{"compound": "a free-standing (100) film of 8 cation layers cut from tetragonal (P42/nmc) HfO2", "system": "indexed on a 3.6 × 3.6 × 5.2 Å cell, with 1 NH3 taken up on each face per 37 Å² cell", "method": "r²SCAN+rVV10", "remark": "the same calculation in HSE06 missed its lab check; it may have no barrier to the lower form; sensitive to the arrangement of H; only metastable; the k-mesh can miss a band edge", "IE from the bulk valence band edge (two-face mean) [eV]": 6.28}